First-principles data

ωB97M-V//r2SCAN+rVV10 run on amorphous SiO2 (4.1 OH/nm²), etch step (*O)2Si(OH)2 + H2O(g) + H2O(g) → (*O)Si(OH)3 + *OH + H2O(g) (H2O breaking the Si-O back bond, with a second H2O as the proton's relay), Si site with initial Si–O bond lengths of 1.60, 1.63, 1.64 and 1.64 Å, cell area 1.45 nm² (remark: not checked against measurements; a better way to the gas may need less; one patch of a glass that a learned potential made; one site of one small amorphous model; the surface is metastable, as it has a lower form) finished: desorption energy of the gaseous product = 0.68 eV